Q: What does PBEsol give for BaSrMgMoO6 [F-43m] (at 20 GPa)?
A: The lowest optical phonon frequency at Γ (imaginary shown as negative) is -74.66 cm^-1, the orientationally averaged electronic relative permittivity εr,∞ is 5.083, the polarization-averaged long-wavelength refractive index is 2.255 and the optical anisotropy Δn (ne − no) is 0.000.

Task: estimate the MACE-MPA-0 (machine-learned potential) result for cubic ordered Ti₀.₅Hf₀.₅Cr₂ [F-43m].
Answer: lowest optical phonon frequency at Γ (imaginary shown as negative) 145.1 cm^-1

Q: What does PBEsol give for monoclinic MnCaS₂O₈ [C2/m] (remark: doubtful: two programs disagree under PBEsol)?
A: The lowest optical phonon frequency at Γ (imaginary shown as negative) is -25.20 cm^-1.

Q: What does r2SCAN give for orthorhombic Cu₅W [Cmmm]?
A: The lowest optical phonon frequency at Γ (imaginary shown as negative) is 121.6 cm^-1.

Q: What does r2SCAN give for YRh2NiB [P4/mmm] (-2% uniaxial strain along [100])?
A: The lowest optical phonon frequency at Γ (imaginary shown as negative) is 82.42 cm^-1.

Task: estimate the PBEsol result for tetragonal Si₃GeSn₂ [I-4m2] ((001) plane strained biaxially by +1%).
Answer: lowest optical phonon frequency at Γ (imaginary shown as negative) 62.25 cm^-1, directionally averaged lattice thermal conductivity κL at 300 K 42.25 W/mK, in-plane (⊥ c) lattice thermal conductivity at 300 K 46.70 W/mK and κl,avg (300 K, no isotope scattering) 51.72 W/mK

Task: estimate the PET-MAD-S 1.6 (machine-learned potential) result for HgZnSSe [R3m].
Answer: lowest optical phonon frequency at Γ (imaginary shown as negative) 34.20 cm^-1, directionally averaged lattice thermal conductivity κL at 300 K 1.799 W/mK, in-plane (⊥ c) lattice thermal conductivity at 300 K 2.164 W/mK, c-axis lattice thermal conductivity at 300 K 1.071 W/mK and κl,avg (300 K, no isotope scattering) 1.825 W/mK

Task: estimate the r2SCAN result for In3Ga2P2Sb3 [R3m].
Answer: lowest optical phonon frequency at Γ (imaginary shown as negative) 29.16 cm^-1